{"compound": "MgCd2Se2S", "space_group": "Cmc21", "system": "N on S's site", "method": "r2SCAN+rVV10 with HSE06 band edges", "remark": "further charges may be stable", "no. of unpaired e⁻ (charge 0)": 1, "no. of unpaired e⁻ (charge -1)": 0.00}
{"compound": "tetragonal Au2Sr4BaO8", "space_group": "#139", "system": "K dopant on a Ba site (K_Ba)", "method": "r2SCAN with HSE06 band edges", "remark": "further charges may be stable", "no. of unpaired e⁻ (charge 0)": 1, "no. of unpaired e⁻ (charge -1)": 0.00}
{"compound": "rhombohedral Al2C3N6", "space_group": "#167", "system": "Ti dopant on an Al site (Ti_Al)", "method": "r2SCAN with HSE06 band edges", "no. of unpaired e⁻ (charge +1)": 0.00, "no. of unpaired e⁻ (charge 0)": 1}
{"compound": "monoclinic PdSeO3", "space_group": "#11", "system": "O interstitial (O_i)", "method": "r2SCAN+rVV10 with HSE06 band edges", "remark": "further charges may be stable", "no. of unpaired e⁻ (charge -1)": 1, "no. of unpaired e⁻ (charge -2)": 0.00}
{"compound": "orthorhombic WLu2O6", "space_group": "#19", "system": "W vacancy (V_W)", "method": "r2SCAN with HSE06 band edges", "no. of unpaired e⁻ (charge -6)": 0.00}
{"compound": "tetragonal GaInAg2Se4", "space_group": "#82", "system": "Mn dopant on a Ga site (Mn_Ga)", "method": "r2SCAN+rVV10 with HSE06 band edges", "remark": "further charges may be stable", "no. of unpaired e⁻ (charge 0)": 4, "no. of unpaired e⁻ (charge -1)": 5}
{"compound": "kiddcreekite WSnCu6S8", "system": "Cu-on-Sn antisite defect (Cu_Sn)", "method": "r2SCAN with HSE06 band edges", "remark": "further charges may be stable", "no. of unpaired e⁻ (charge 0)": 1, "no. of unpaired e⁻ (charge -1)": 2, "no. of unpaired e⁻ (charge -2)": 1}
{"compound": "Cd4BeSe5", "space_group": "I-4", "system": "Cd vacancy", "method": "r2SCAN+rVV10 with HSE06 band edges", "remark": "further charges may be stable", "no. of unpaired e⁻ (charge +2)": 0.00, "no. of unpaired e⁻ (charge 0)": 0.00, "no. of unpaired e⁻ (charge -1)": 1, "no. of unpaired e⁻ (charge -2)": 0.00}
{"compound": "tetragonal BeZn3Se4", "space_group": "#121", "system": "Zn-on-Se antisite defect (Zn_Se)", "method": "r2SCAN with HSE06 band edges", "no. of unpaired e⁻ (charge +2)": 0.00, "no. of unpaired e⁻ (charge +1)": 1, "no. of unpaired e⁻ (charge 0)": 0.00, "no. of unpaired e⁻ (charge -1)": 1, "no. of unpaired e⁻ (charge -2)": 0.00}
{"compound": "tetragonal YBiP2O8", "space_group": "#119", "system": "O vacancy (V_O), 8i Wyckoff site with reduced coordinates (0.32, 0, 0.1)", "method": "r2SCAN with HSE06 band edges", "remark": "further charges may be stable", "no. of unpaired e⁻ (charge +2)": 0.00, "no. of unpaired e⁻ (charge 0)": 0.00, "no. of unpaired e⁻ (charge -1)": 1, "no. of unpaired e⁻ (charge -2)": 0.00}
{"compound": "Li8Nb2O9", "space_group": "P-1", "system": "interstitial O", "method": "r2SCAN with HSE06 band edges", "no. of unpaired e⁻ (charge +2)": 0.00, "no. of unpaired e⁻ (charge +1)": 1, "no. of unpaired e⁻ (charge 0)": 0.00, "no. of unpaired e⁻ (charge -1)": 1, "no. of unpaired e⁻ (charge -2)": 0.00}
{"compound": "monoclinic Al2Ag2Te3Se", "space_group": "#5", "system": "Al vacancy (V_Al)", "method": "r2SCAN+rVV10 with HSE06 band edges", "remark": "further charges may be stable", "no. of unpaired e⁻ (charge 0)": 1, "no. of unpaired e⁻ (charge -1)": 0.00, "no. of unpaired e⁻ (charge -2)": 1, "no. of unpaired e⁻ (charge -3)": 0.00}